Simulation summary

According to rev-vdW-DF2, F2O3S2Si (space group P3_121, no. 152) has an orientationally averaged effective hole mass (harmonic average) of 3.131 mₑ.

At the DFT-PBEsol level, Al2Si2O7 (space group P21/c) (remark: doubtful) shows an orientationally averaged effective hole mass (harmonic average) of 3.004 mₑ.

According to r2SCAN+D3(BJ), tin(II) oxide (space group Pmn2_1, no. 31) (-1% biaxial strain parallel to (100)) has an orientationally averaged effective hole mass (harmonic average) of 0.731 mₑ.

At the DFT-PBEsol level, Cs3Cl2Br (space group P-6m2) (+0.8% uniaxial strain along [0001]) (remark: doubtful) shows an orientationally averaged effective hole mass (harmonic average) of 3.943 mₑ.

At the HLE16 level, Cs2CdZnF6 (space group Fm-3m) (remark: doubtful) shows an orientationally averaged effective hole mass (harmonic average) of 1.557 mₑ.

At the rev-vdW-DF2 level, ClSeY (space group Pmmn, no. 59) (remark: doubtful) shows an orientationally averaged effective hole mass (harmonic average) of 0.679 mₑ.

At the PBEsol+D3(BJ)-ATM level, krypton (space group Im-3m, no. 229) (remark: doubtful) shows an orientationally averaged effective hole mass (harmonic average) of 2.087 mₑ.

At the vdW-DF level, HfSSe5Sn2 (space group P3m1, no. 156) (uniaxial [1-100] strain of +0.75%) shows an orientationally averaged effective hole mass (harmonic average) of 0.587 mₑ.

At the PBEsol+D3 level, MgHgGe2P4 (space group I-4) (-2.4% uniaxial strain along [001]) shows an orientationally averaged effective hole mass (harmonic average) of 0.265 mₑ, an E(ε) − E(0) of 1.958 meV/atom and a tension-positive uniaxial stress of -1.146 GPa.

According to DFT-HSE06, tetragonal strontium tin oxide (space group I4/mcm, no. 140) ((001) plane strained biaxially by +3%, remaining dimensions unchanged) (remark: doubtful) has an orientationally averaged effective hole mass (harmonic average) of 1.639 mₑ.

According to TPSS, Al3Ga2P8Sc3 (space group Cmm2, no. 35) (-1.6% biaxial strain parallel to (001)) (remark: doubtful) has an orientationally averaged effective hole mass (harmonic average) of 1.368 mₑ.

At the vdW-DF3-opt2 level, SbCl5 (space group P21/c) (at 3 GPa) shows an orientationally averaged effective hole mass (harmonic average) of 2.040 mₑ.